| Formula | System | Theory | Remark | Vibrational frequency in the harmonic approximation [1/cm] |
|---|---|---|---|---|
| MgO (magnesium oxide) | B_Mg–Ti_Mg pair, charge +1, C1 symmetry, local vibrational mode: the 3rd highest of 4, mostly of atoms other than the defect's B | PBEsol at r2SCAN's lattice | its lab check passed, but had no case like this | 801 |